Computed values

According to DFT (LDA), rhombohedral AlInSe₃ in R3m, rhombohedral has a mean atomic volume of 24 Å³/atom.